{"formula": "Ga7FeN", "sg": "I4mm", "xc": "r²SCAN", "remark": "doubtful: it includes the strain energy of another functional's geometry", "energy of mixing ΔE_mix (reference states: Fe8N and Ga8N, both in space group I4/mmm) [meV per atom]": 53.95}